At the r2SCAN meta-GGA level, SiC [P63mc] (4H phase, stretched in the [2-1-10] direction, transverse and shear stresses relaxed) shows a true axial stress σt under 15% tensile strain of 49.3 GPa, a true axial stress σt under 17.5% tensile strain of 53.3 GPa, a true axial stress σt under 20% tensile strain of 56.2 GPa, a true axial stress σt under 22.5% tensile strain of 58.3 GPa, a true axial stress σt under 25% tensile strain of 59.5 GPa and a true axial stress σt under 27.5% tensile strain of 60.0 GPa.
At the GGA-PBEsol level, Cu [Fm-3m] (stretched along [111] with all other stress components relaxed to a constant 8 GPa hydrostatic pressure, stress and strain in excess of their hydrostatic values) (remark: past the first instability in r2SCAN) shows a true axial stress σt under 12.5% tensile strain of 25.7 GPa, a true axial stress σt under 15% tensile strain of 28.4 GPa, a true axial stress σt under 17.5% tensile strain of 30.5 GPa, a true axial stress σt under 20% tensile strain of 31.9 GPa, a true axial stress σt under 22.5% tensile strain of 32.8 GPa and a true axial stress σt under 25% tensile strain of 33.2 GPa.
At the r2SCAN meta-GGA level, an ordered alloy with Be on 1 of 8 Ga sites in GaAs [F-43m] (neutral Ga7BeAs8 cell of symmetry F-43m, in tension along [111], other stresses relaxed) shows a true axial stress σt under 1% tensile strain of 1.24 GPa, a true axial stress σt under 2.5% tensile strain of 3.01 GPa, a true axial stress σt under 5% tensile strain of 5.90 GPa, a true axial stress σt under 7.5% tensile strain of 8.51 GPa, a true axial stress σt under 10% tensile strain of 10.8 GPa and a true axial stress σt under 12.5% tensile strain of 12.5 GPa.
According to RPBE, Rh [Fm-3m] (under a constant hydrostatic tension of 2 GPa, in tension along [111], other stresses relaxed, stress and strain counted from the hydrostatic state) has a true axial stress σt under 1% tensile strain of 3.92 GPa, a true axial stress σt under 2.5% tensile strain of 9.30 GPa, a true axial stress σt under 5% tensile strain of 16.8 GPa and a true axial stress σt under 7.5% tensile strain of 22.6 GPa.
According to r2SCAN meta-GGA, Mo [Im-3m] (uniaxial strain εzz, z ⊥ (110), εxx = εyy = εxy = 0) (remark: past the first instability in r2SCAN) has a true axial stress σt under 21% tensile strain of 44.0 GPa, a true axial stress σt under 24% tensile strain of 45.6 GPa, a true axial stress σt under 27% tensile strain of 46.2 GPa, a true axial stress σt under 30% tensile strain of 46.0 GPa, a true axial stress σt under 33% tensile strain of 45.4 GPa and a true axial stress σt under 36% tensile strain of 44.5 GPa.
At the r2SCAN meta-GGA level, InSb [F-43m] (in tension along [111], other stresses relaxed) shows a true axial stress σt under 15% tensile strain of 7.94 GPa, a true axial stress σt under 17.5% tensile strain of 8.05 GPa, a true axial stress σt under 18.8% tensile strain of 7.90 GPa and a true axial stress σt under 20% tensile strain of 7.53 GPa.
At the GGA-PBEsol level, CoSi2 [Fm-3m] (fluorite structure, uniaxial tension along [100], all other stress components relaxed) (remark: past the first instability in r2SCAN) shows a true axial stress σt under 45% tensile strain of 39.8 GPa, a true axial stress σt under 47.5% tensile strain of 40.4 GPa, a true axial stress σt under 50% tensile strain of 40.8 GPa, a true axial stress σt under 52.5% tensile strain of 41.1 GPa, a true axial stress σt under 55% tensile strain of 41.2 GPa and a true axial stress σt under 57.5% tensile strain of 41.2 GPa.
At the r2SCAN meta-GGA level, TiN [Fm-3m] (under a constant hydrostatic tension of 2 GPa, in tension along [111], other stresses relaxed, stress and strain counted from the hydrostatic state) shows a true axial stress σt under 1% tensile strain of 4.50 GPa, a true axial stress σt under 2.5% tensile strain of 11.1 GPa, a true axial stress σt under 5% tensile strain of 21.8 GPa, a true axial stress σt under 7.5% tensile strain of 32.1 GPa, a true axial stress σt under 10% tensile strain of 41.9 GPa and a true axial stress σt under 12.5% tensile strain of 51.2 GPa.
At the GGA-PBEsol level, BN [F-43m] (in tension along [111], other stresses relaxed) shows a true axial stress σt under 1% tensile strain of 9.47 GPa, a true axial stress σt under 2.5% tensile strain of 22.6 GPa, a true axial stress σt under 5% tensile strain of 41.2 GPa, a true axial stress σt under 7.5% tensile strain of 54.8 GPa, a true axial stress σt under 8.8% tensile strain of 58.9 GPa and a true axial stress σt under 10% tensile strain of 61.3 GPa.
At the RPBE level, LiTaO3 [R3c] (LiNbO3-type structure, in tension along [10-11], other stresses relaxed) shows a true axial stress σt under 1% tensile strain of 1.76 GPa, a true axial stress σt under 2.5% tensile strain of 4.14 GPa, a true axial stress σt under 5% tensile strain of 6.90 GPa and a true axial stress σt under 6.2% tensile strain of 7.26 GPa.
At the GGA-PBEsol level, NiAl [Pm-3m] (in tension along [110], other stresses relaxed) (remark: past the first instability in r2SCAN) shows a true axial stress σt under 25% tensile strain of 25.7 GPa and a true axial stress σt under 27.5% tensile strain of 25.4 GPa.
At the GGA-PBEsol level, Ru [P63/mmc] (in tension along [10-10], other stresses relaxed) shows a true axial stress σt under 15% tensile strain of 42.7 GPa, a true axial stress σt under 16.2% tensile strain of 42.7 GPa, a true axial stress σt under 17.5% tensile strain of 42.7 GPa and a true axial stress σt under 20% tensile strain of 41.3 GPa.
According to RPBE, MoSi2 [I4/mmm] (C11b-type structure, tensile axis [100], uniaxial stress state) (remark: past the first instability in r2SCAN) has a true axial stress σt under 15% tensile strain of 34.2 GPa, a true axial stress σt under 16.2% tensile strain of 33.9 GPa and a true axial stress σt under 17.5% tensile strain of 32.1 GPa.
At the GGA-PBEsol level, TiSi2 [Fddd] (C54 structure, axes b < a < c, in tension along [110], other stresses relaxed) shows a true axial stress σt under 1% tensile strain of 2.94 GPa, a true axial stress σt under 2.5% tensile strain of 7.03 GPa, a true axial stress σt under 5% tensile strain of 12.9 GPa, a true axial stress σt under 7.5% tensile strain of 17.6 GPa, a true axial stress σt under 10% tensile strain of 21.1 GPa and a true axial stress σt under 12.5% tensile strain of 23.6 GPa.
At the GGA-PBEsol level, C [Fd-3m] (stretched along [111] with all other stress components relaxed to a constant 8 GPa hydrostatic pressure, stress and strain in excess of their hydrostatic values) shows a true axial stress σt under 1% tensile strain of 12.3 GPa, a true axial stress σt under 2.5% tensile strain of 29.3 GPa, a true axial stress σt under 5% tensile strain of 53.9 GPa, a true axial stress σt under 7.5% tensile strain of 73.6 GPa, a true axial stress σt under 10% tensile strain of 87.9 GPa and a true axial stress σt under 12.5% tensile strain of 96.3 GPa.
According to r2SCAN meta-GGA, InP [F-43m] (in tension along [111], other stresses relaxed) has a true axial stress σt under 1% tensile strain of 1.13 GPa, a true axial stress σt under 2.5% tensile strain of 2.79 GPa, a true axial stress σt under 5% tensile strain of 5.43 GPa, a true axial stress σt under 7.5% tensile strain of 7.89 GPa, a true axial stress σt under 10% tensile strain of 9.97 GPa and a true axial stress σt under 12.5% tensile strain of 11.6 GPa.
According to r2SCAN meta-GGA, GaN [P63mc] (wurtzite structure, in tension along [2-1-13], other stresses relaxed) has a true axial stress σt under 1% tensile strain of 2.78 GPa, a true axial stress σt under 2.5% tensile strain of 6.94 GPa, a true axial stress σt under 5% tensile strain of 13.5 GPa, a true axial stress σt under 7.5% tensile strain of 19.5 GPa, a true axial stress σt under 10% tensile strain of 25.0 GPa and a true axial stress σt under 12.5% tensile strain of 29.7 GPa.
According to r2SCAN meta-GGA, Al [Fm-3m] (stretched along [100] with all other stress components relaxed to a constant 8 GPa hydrostatic pressure, stress and strain in excess of their hydrostatic values) has a true axial stress σt under 15% tensile strain of 15.9 GPa.
At the RPBE level, SrTiO3 [Pm-3m] (cubic perovskite structure, in tension along [111], other stresses relaxed) (remark: in r2SCAN the structure is unstable, or nearly so, even before it's strained) shows a true axial stress σt under 1% tensile strain of 2.54 GPa, a true axial stress σt under 2.5% tensile strain of 6.18 GPa, a true axial stress σt under 5% tensile strain of 11.9 GPa, a true axial stress σt under 7.5% tensile strain of 17.0 GPa, a true axial stress σt under 10% tensile strain of 21.8 GPa and a true axial stress σt under 12.5% tensile strain of 26.0 GPa.
At the r2SCAN meta-GGA level, Ir [Fm-3m] (stretched along [100] with all other stress components relaxed to a constant 4 GPa hydrostatic pressure, stress and strain in excess of their hydrostatic values) shows a true axial stress σt under 1% tensile strain of 5.05 GPa, a true axial stress σt under 2.5% tensile strain of 12.4 GPa, a true axial stress σt under 5% tensile strain of 23.6 GPa, a true axial stress σt under 7.5% tensile strain of 33.2 GPa and a true axial stress σt under 10% tensile strain of 40.9 GPa.
At the RPBE level, an ordered alloy with scandium at a site fraction x = 1/6 on the aluminum sublattice of AlN [P63mc] (wurtzite, charge-neutral Al5ScN6 supercell, space group P31m, uniaxial tension along [0001], other stress components relaxed) shows a true axial stress σt under 1% tensile strain of 2.33 GPa, a true axial stress σt under 2.5% tensile strain of 5.99 GPa, a true axial stress σt under 5% tensile strain of 12.3 GPa, a true axial stress σt under 7.5% tensile strain of 18.4 GPa, a true axial stress σt under 10% tensile strain of 24.0 GPa and a true axial stress σt under 12.5% tensile strain of 28.6 GPa.
At the RPBE level, WSi2 [I4/mmm] (C11b-type, stress-relaxed [001] tensile test, constant hydrostatic P = 8 GPa, stress and strain referenced to the unstretched crystal at P) (remark: past the first instability in r2SCAN) shows a true axial stress σt under 10% tensile strain of 34.2 GPa, a true axial stress σt under 12.5% tensile strain of 37.4 GPa, a true axial stress σt under 15% tensile strain of 39.2 GPa, a true axial stress σt under 17.5% tensile strain of 40.1 GPa, a true axial stress σt under 20% tensile strain of 40.2 GPa and a true axial stress σt under 22.5% tensile strain of 39.6 GPa.
According to GGA-PBEsol, TaN [Fm-3m] (tensile axis ∥ [111], all other σij = 0) (remark: in r2SCAN the structure is unstable, or nearly so, even before it's strained) has a true axial stress σt under 1% tensile strain of 1.56 GPa, a true axial stress σt under 2.5% tensile strain of 3.95 GPa, a true axial stress σt under 5% tensile strain of 8.25 GPa, a true axial stress σt under 7.5% tensile strain of 12.2 GPa, a true axial stress σt under 10% tensile strain of 14.9 GPa and a true axial stress σt under 12.5% tensile strain of 17.1 GPa.
At the RPBE level, Ge [Fd-3m] (uniaxial strain εzz, z ⊥ (111), εxx = εyy = εxy = 0) shows a true axial stress σt under 16.5% tensile strain of 10.7 GPa, a true axial stress σt under 18% tensile strain of 10.6 GPa, a true axial stress σt under 18.8% tensile strain of 10.5 GPa, a true axial stress σt under 19.5% tensile strain of 10.1 GPa and a true axial stress σt under 21% tensile strain of 9.45 GPa.
At the RPBE level, BAs [F-43m] (tensile axis ∥ [111], all other σij = 0) shows a true axial stress σt under 14.3% tensile strain of 24.8 GPa, a true axial stress σt under 15% tensile strain of 24.7 GPa, a true axial stress σt under 16.2% tensile strain of 24.1 GPa and a true axial stress σt under 17.5% tensile strain of 22.6 GPa.
At the GGA-PBEsol level, Si [Fd-3m] (tensile axis ∥ [100], all other σij = 0) shows a true axial stress σt under 1% tensile strain of 1.22 GPa, a true axial stress σt under 2.5% tensile strain of 3.12 GPa, a true axial stress σt under 5% tensile strain of 6.39 GPa, a true axial stress σt under 7.5% tensile strain of 9.74 GPa, a true axial stress σt under 10% tensile strain of 13.1 GPa and a true axial stress σt under 12.5% tensile strain of 16.3 GPa.
According to RPBE, SiO2 [P3121] (trigonal α-quartz lattice, 1D strain along the (10-10) plane normal, transverse lattice vectors frozen) has a true axial stress σt under 4.5% tensile strain of 6.42 GPa, a true axial stress σt under 6% tensile strain of 9.41 GPa, a true axial stress σt under 9% tensile strain of 15.1 GPa, a true axial stress σt under 12% tensile strain of 20.6 GPa, a true axial stress σt under 15% tensile strain of 25.7 GPa and a true axial stress σt under 18% tensile strain of 30.4 GPa.
According to RPBE, Si3N4 [P63/m] (β-Si3N4 structure, uniaxial tensile stress along [10-10]) has a true axial stress σt under 1% tensile strain of 3.14 GPa, a true axial stress σt under 2.5% tensile strain of 7.97 GPa, a true axial stress σt under 5% tensile strain of 16.0 GPa, a true axial stress σt under 7.5% tensile strain of 24.1 GPa, a true axial stress σt under 10% tensile strain of 31.8 GPa and a true axial stress σt under 12.5% tensile strain of 39.0 GPa.
At the r2SCAN meta-GGA level, Al3Sc [Pm-3m] (L12 structure, in tension along [110], other stresses relaxed) shows a true axial stress σt under 1% tensile strain of 1.89 GPa, a true axial stress σt under 2.5% tensile strain of 4.36 GPa, a true axial stress σt under 5% tensile strain of 7.37 GPa, a true axial stress σt under 7.5% tensile strain of 9.01 GPa, a true axial stress σt under 10% tensile strain of 9.51 GPa and a true axial stress σt under 12.5% tensile strain of 10.3 GPa.
At the RPBE level, Ta [Im-3m] (in uniaxial strain normal to (111), lateral lattice held) shows a true axial stress σt under 18% tensile strain of 25.9 GPa, a true axial stress σt under 21% tensile strain of 27.7 GPa and a true axial stress σt under 24% tensile strain of 29.2 GPa.
At the r2SCAN meta-GGA level, AlAs [F-43m] (tensile axis ∥ [100], all other σij = 0) shows a true axial stress σt under 15% tensile strain of 14.6 GPa, a true axial stress σt under 17.5% tensile strain of 17.0 GPa, a true axial stress σt under 20% tensile strain of 19.3 GPa, a true axial stress σt under 22.5% tensile strain of 21.4 GPa, a true axial stress σt under 25% tensile strain of 23.3 GPa and a true axial stress σt under 27.5% tensile strain of 24.7 GPa.
At the GGA-PBEsol level, AuAl2 [Fm-3m] (fluorite-type structure, in tension along [100], other stresses relaxed) shows a true axial stress σt under 1% tensile strain of 0.73 GPa, a true axial stress σt under 2.5% tensile strain of 1.73 GPa, a true axial stress σt under 5% tensile strain of 3.38 GPa, a true axial stress σt under 7.5% tensile strain of 4.92 GPa, a true axial stress σt under 10% tensile strain of 6.51 GPa and a true axial stress σt under 12.5% tensile strain of 8.38 GPa.